Calculated properties

crystal	case	theory	remark	ZPE(TS) − ZPE(adsorbed reactants) [eV]
OH-terminated α-cristobalite SiO$_2$(101) with 4.9 OH nm⁻² as single silanols	reaction Zn-O-H* + SiH(NMe2)3 → Zn-O-SiH(NMe2)2* + HNMe2 (next cycle's ligand exchange; following O-H* + ZnMe2 → O-ZnMe* + CH4 and then O-ZnMe* + H2O → O-Zn(OH)* + CH4; the grafted Zn is bonded to one O and one OH of the surface), lateral cell size 1.63 nm²	r2SCAN+rVV10	other bonds change too; the reference surface relaxed to a lower form	0.11